Task: estimate the BLYP result for HfTi3P2 (space group I4mm).
Answer: mean atomic volume 16 Å^3/atom

Q: What does HSE06 give for ScInN2 (space group Cmmm)?
A: The calculated band gap is 2.2 eV.

Q: What does HSEsol give for VAu5 (space group P2/m, monoclinic) (ε_biax = -0.75% in the (001) plane)?
A: The magnetization M is 0.0 μB per atom.

Task: estimate the LDA result for CrS2 (space group Pa-3).
Answer: N(E) within ~0.4 eV of EF 0.360 states/eV per atom, spin polarization ratio near the Fermi energy -55.78 % and maximum spin magnetic moment on a single atom 2.171 μ_B